Computed values

NiPd7B4 (Cm) / HSE06 (remark: doubtful: it includes the strain energy of another functional's geometry) / ΔE_mix vs. Pnnm Pd2B and Pnnm Ni2B 27.68 meV per atom
monoclinic Ni5Pd3B4 (Cm, monoclinic) / BEEF-vdW (remark: doubtful: the cell and its end members may not have kept one structure) / ΔE_mix vs. Pnnm Pd2B and Pnnm Ni2B 78.77 meV per atom